{"compound": "wurtzite zinc oxide", "space_group": "#186", "system": "Na-Cu pair (Na_{Zn}–Cu_{Zn}), charge -1, spin 1/2, about Cs symmetry, nucleus: Cu with 4 O at 1.86 to 2.00 Å, part of the defect and with the most spin", "method": "PBEsol on HSE06 geometries", "remark": "not checked against measurements", "⁶³Cu NQCC (eQV_zz/h) [MHz]": 82.9}
{"compound": "diamond cubic silicon", "system": "Cu-Sn pair (Cu_{i}–Sn_{Si}), charge 0, spin 1/2, about C2v symmetry, nucleus: Cu with 9 Si at 2.44 to 2.79 Å and 1 Sn at 2.77 Å, part of the defect and with the most spin", "method": "r2SCAN on HSE06 geometries", "remark": "not checked against measurements; probably depends on the cell's size", "⁶³Cu NQCC (eQV_zz/h) [MHz]": 4.23}